tetragonal tungsten triselenide (WSe3) (P4/nmm) by DFT-PBEsol -> ΔE relative to P4/ncc 283.1 meV/atom
h-tungstic oxide (P6/mmm) by DFT-PBEsol -> ΔE relative to P4/ncc 18.53 meV/atom